At the r2SCAN level, Ta3RhIr2 (P4/mmm) shows a 5d-projected electron count per Ta site in the occupied bands of 3.9, a mean energy of the filled tantalum 5d states measured from the Fermi level of -2.85 eV, a 4d-projected electron count per Rh site in the occupied bands of 8.2, a mean energy of the filled rhodium 4d states measured from the Fermi level of -3.10 eV, a 5d-projected electron count per Ir site in the occupied bands of 7.9 and a mean energy of the filled iridium 5d states measured from the Fermi level of -3.46 eV.
According to r2SCAN, CrMn4Rh10Ga5 (R-3m) has a 3d-projected electron count per Cr site in the occupied bands of 4.8, a mean energy of the filled chromium 3d states measured from the Fermi level of -2.39 eV, a 3d-projected electron count per Mn site in the occupied bands of 5.5, a mean energy of the filled manganese 3d states measured from the Fermi level of -2.84 eV, a 4d-projected electron count per Rh site in the occupied bands of 8.4 and a mean energy of the filled rhodium 4d states measured from the Fermi level of -2.85 eV.
According to r2SCAN+rVV10, C11H9N5O (P2_1) has a 2p-projected electron count per N site in the occupied bands of 3.4 and an occupied N 2p band center relative to the valence band maximum of -4.42 eV.
At the r2SCAN level, La2PdAg3Sn4 (P-4m2) shows a 5d-projected electron count per La site in the occupied bands of 2.1, a mean energy of the filled lanthanum 5d states measured from the Fermi level of -2.03 eV, a 4f-projected electron count per La site in the occupied bands of 0.1, a mean energy of the filled lanthanum 4f states measured from the Fermi level of -1.45 eV, a 4d-projected electron count per Pd site in the occupied bands of 9.3 and a mean energy of the filled palladium 4d states measured from the Fermi level of -2.98 eV.
At the r2SCAN+rVV10 level, CsK2Pt3P2 (R-3m) shows a 3p-projected electron count per P site in the occupied bands of 4.0 and a mean energy of the filled phosphorus 3p states measured from the Fermi level of -2.98 eV.
According to r2SCAN, SrZrO3 (Imma) has a 4d-projected electron count per Zr site in the occupied bands of 1.8, an occupied Zr 4d band center relative to the valence band maximum of -2.66 eV, a 2p-projected electron count per O site in the occupied bands of 5.1 and an occupied O 2p band center relative to the valence band maximum of -1.58 eV.
At the r2SCAN+U level, double perovskite Lu2NiMnO6 shows a 5d-projected electron count per Lu site in the occupied bands of 1.2, an occupied Lu 5d band center relative to the valence band maximum of -3.39 eV, a 4f-projected electron count per Lu site in the occupied bands of 14, an occupied Lu 4f band center relative to the valence band maximum of -2.19 eV, a 3d-projected electron count per Ni site in the occupied bands of 8.2 and an occupied Ni 3d band center relative to the valence band maximum of -2.75 eV.
At the r2SCAN level, Y2CuGe (Amm2) shows a 4p-projected electron count per Ge site in the occupied bands of 3.4 and a mean energy of the filled germanium 4p states measured from the Fermi level of -2.29 eV.
At the r2SCAN+U level, LaCoTeO6 (P312) shows a 5d-projected electron count per La site in the occupied bands of 1.0, an occupied La 5d band center relative to the valence band maximum of -3.20 eV, a 4f-projected electron count per La site in the occupied bands of 0.2, an occupied La 4f band center relative to the valence band maximum of -2.03 eV, a 3d-projected electron count per Co site in the occupied bands of 7.1 and an occupied Co 3d band center relative to the valence band maximum of -1.83 eV.
At the r2SCAN+rVV10 level, ordered CdTe0.2S0.8 (I-4m2) shows a 3p-projected electron count per S site in the occupied bands of 5.2 and an occupied S 3p band center relative to the valence band maximum of -2.63 eV.
According to r2SCAN, Sc2HfNbN4 (P2/m) has a 2p-projected electron count per N site in the occupied bands of 4.2 and a mean energy of the filled nitrogen 2p states measured from the Fermi level of -5.07 eV.
According to r2SCAN, NaVF6 (C2/m) has a 3d-projected electron count per V site in the occupied bands of 2.6, an occupied V 3d band center relative to the valence band maximum of -3.17 eV, a 2p-projected electron count per F site in the occupied bands of 5.5 and an occupied F 2p band center relative to the valence band maximum of -1.44 eV.
According to r2SCAN, YZn3Ga2 (C2/m) has a 4d-projected electron count per Y site in the occupied bands of 2.3, a mean energy of the filled yttrium 4d states measured from the Fermi level of -2.47 eV, a 3d-projected electron count per Zn site in the occupied bands of 10, a mean energy of the filled zinc 3d states measured from the Fermi level of -7.88 eV, a 4s-projected electron count per Ga site in the occupied bands of 1.3 and a mean energy of the filled gallium 4s states measured from the Fermi level of -7.19 eV.
According to r2SCAN, RuIrCuSi (F-43m) has a 4d-projected electron count per Ru site in the occupied bands of 7.6, a mean energy of the filled ruthenium 4d states measured from the Fermi level of -2.62 eV, a 5d-projected electron count per Ir site in the occupied bands of 8.2, a mean energy of the filled iridium 5d states measured from the Fermi level of -3.40 eV, a 3d-projected electron count per Cu site in the occupied bands of 9.6 and a mean energy of the filled copper 3d states measured from the Fermi level of -3.06 eV.
At the r2SCAN level, Sc6AgGa2 (P4_2/mnm) shows a 4p-projected electron count per Ga site in the occupied bands of 2.9 and a mean energy of the filled gallium 4p states measured from the Fermi level of -2.03 eV.
At the r2SCAN level, CuAg2Zn6 (Cmmm) shows a 3d-projected electron count per Cu site in the occupied bands of 9.8, a mean energy of the filled copper 3d states measured from the Fermi level of -3.25 eV, a 4d-projected electron count per Ag site in the occupied bands of 9.9, a mean energy of the filled silver 4d states measured from the Fermi level of -5.36 eV, a 3d-projected electron count per Zn site in the occupied bands of 10 and a mean energy of the filled zinc 3d states measured from the Fermi level of -7.72 eV.
At the r2SCAN level, Sr7Al10 (R-3m) shows a 3p-projected electron count per Al site in the occupied bands of 2.6 and a mean energy of the filled aluminum 3p states measured from the Fermi level of -2.28 eV.
According to r2SCAN+rVV10, C4H6CoN14 (P-1) has a 1s-projected electron count per H site in the occupied bands of 0.6 and an occupied H 1s band center relative to the valence band maximum of -7.34 eV.
According to r2SCAN, ZnGaAl5 (P4/mmm) has a 3d-projected electron count per Zn site in the occupied bands of 9.9, a mean energy of the filled zinc 3d states measured from the Fermi level of -8.03 eV, a 4s-projected electron count per Ga site in the occupied bands of 1.2, a mean energy of the filled gallium 4s states measured from the Fermi level of -5.76 eV, a 4p-projected electron count per Ga site in the occupied bands of 2.1 and a mean energy of the filled gallium 4p states measured from the Fermi level of -4.42 eV.
At the r2SCAN level, Pd8In2P (P4/mmm) shows a 4d-projected electron count per Pd site in the occupied bands of 9.3, a mean energy of the filled palladium 4d states measured from the Fermi level of -2.86 eV, a 5s-projected electron count per In site in the occupied bands of 1.1, a mean energy of the filled indium 5s states measured from the Fermi level of -6.03 eV, a 5p-projected electron count per In site in the occupied bands of 1.9 and a mean energy of the filled indium 5p states measured from the Fermi level of -3.67 eV.
At the r2SCAN level, Mg2Sn5 (Pmmn) shows a 5s-projected electron count per Sn site in the occupied bands of 1.7, a mean energy of the filled tin 5s states measured from the Fermi level of -6.97 eV, a 5p-projected electron count per Sn site in the occupied bands of 2.8 and a mean energy of the filled tin 5p states measured from the Fermi level of -3.07 eV.
At the r2SCAN level, LaRhZn2 (Cmcm) shows a 3d-projected electron count per Zn site in the occupied bands of 10 and a mean energy of the filled zinc 3d states measured from the Fermi level of -7.18 eV.
At the r2SCAN level, Ca2MgIn6 (P6/mmm) shows a 5s-projected electron count per In site in the occupied bands of 1.2, a mean energy of the filled indium 5s states measured from the Fermi level of -5.74 eV, a 5p-projected electron count per In site in the occupied bands of 2.4 and a mean energy of the filled indium 5p states measured from the Fermi level of -2.90 eV.
According to r2SCAN, CeZr7O16 (P1) has a 5d-projected electron count per Ce site in the occupied bands of 1.4, an occupied Ce 5d band center relative to the valence band maximum of -3.20 eV, a 4f-projected electron count per Ce site in the occupied bands of 0.9, an occupied Ce 4f band center relative to the valence band maximum of -1.52 eV, a 4d-projected electron count per Zr site in the occupied bands of 1.7 and an occupied Zr 4d band center relative to the valence band maximum of -3.12 eV.